Calculated properties

initially bare TiN(100), with N replaced by O at 2.8 per nm², recoil ejection of TiO2 from the surface, single trajectory, E_recoil = 16.18 eV, TiO2 with its bridging ligands kicked collectively along the outward normal, 3 Ti–N + 8 O–Ti bonds to the surface, Ti depth 0.22 Å below the top atom, cell area 0.71 nm², 0 K; r2SCAN molecular dynamics; net spin moment inside the atomic spheres of the TiO2 at 90.34 fs: 0.47 μ_B; net spin moment inside the atomic spheres of the TiO2 at 116.22 fs: 0.33 μ_B; net spin moment inside the atomic spheres of the TiO2 at 145.8 fs: 0.07 μ_B; net spin moment inside the atomic spheres of the TiO2 at 181.32 fs: 0.02 μ_B